Computed values

[BLYP] cubic ordered InSe0.75S0.25 (#221): DOS within ~0.4 eV of EF = 0.512 states/eV per atom
[PBE+D3(BJ)] Pt3S2Se4 (P3m1), Br substituting for Se (site 4 of 4), 25% Br: DOS within ~0.4 eV of EF = 0.437 states/eV per atom
[r²SCAN] Hf2SiAs3 (P-4m2), Ge substituting for As (8-fold site), 1 in 12: DOS within ~0.4 eV of EF = 0.276 states/eV per atom
[GGA-PBE] trigonal HgGeN2 (#156): DOS within ~0.4 eV of EF = 0.188 states/eV per atom
[optB88-vdW] TaMoS2Se2 (P3m1): DOS within ~0.4 eV of EF = 0.358 states/eV per atom
[GGA-PBE] hexagonal Ti5Si3C (#193), neutral antisite carbon on the silicon sublattice, 36-atom cell: DOS within ~0.4 eV of EF = 0.554 states/eV per atom
[LDA] cubic CdO (#225), neutral cadmium-site vacancy, 32-atom cell (remark: doubtful: the average over energy may be far from the value at the Fermi level itself, and can even change the other way): DOS within ~0.4 eV of EF = 0.321 states/eV per atom
[r²SCAN] cubic ordered Ta0.75Nb0.25C (#221) (remark: doubtful): DOS within ~0.4 eV of EF = 0.307 states/eV per atom
[GGA-PBE] orthorhombic ordered Hf0.5Ti0.5Si (#26), neutral hydrogen at an interstitial site, 32-atom cell: DOS within ~0.4 eV of EF = 0.347 states/eV per atom
[GFN1-xTB (tight binding)] rhombohedral ordered Hf0.2Zr0.8Se2 (#166), neutral selenium-site vacancy (site 5 of 5), 45-atom cell: DOS within ~0.4 eV of EF = 1.034 states/eV per atom
[r²SCAN] monoclinic NbPS (#12) (remark: doubtful: the average over energy may be far from the value at the Fermi level itself, and can even change the other way): DOS within ~0.4 eV of EF = 0.487 states/eV per atom
[GGA-PBE] hexagonal NbN (#189) (remark: doubtful): DOS within ~0.4 eV of EF = 0.146 states/eV per atom